Simulation summary

tetragonal Cd2Au4U [I4/mmm, tetragonal] / DFT (r2SCAN) / net spin moment: 0.00 Bohr magnetons per atom
tetragonal OsMg [P4/nmm, tetragonal] / DFT (PBE) / net spin moment: 0.00 Bohr magnetons per atom
hexagonal Al4ErSr [P6/mmm, hexagonal] / DFT (r2SCAN) (remark: 4f moments left out) / net spin moment: 0.00 Bohr magnetons per atom
TaMo3S6 [Pm] / DFT (r2SCAN) / net spin moment: 0.00 Bohr magnetons per atom